DFT results

## amorphous InGaZnO4 (a-InGaZnO4), O atom (bonded to 1 In, 2 Ga and 1 Zn at 1.92 to 2.08 Å), no defects, quench #6
r²SCAN with semicore states results
remark: such values missed their lab check; a learned potential made the glass
¹⁷O C_Q: 1.11 MHz